According to PBEsol on HSE06 geometries, a vacancy of Mg in MgO in Fm-3m (charge +1, spin 3/2, about C2v symmetry, nucleus: Mg with 6 O at 2.01 to 2.23 Å, 2.23 Å from the atom with the most spin, mean of 3 alike) (remark: HSE06, which gave the structure, may spread the hole too far) has a ²⁵Mg quadrupolar coupling constant C_Q of 2.48 MHz and a local spin population from Voronoi analysis of 0.005 electrons.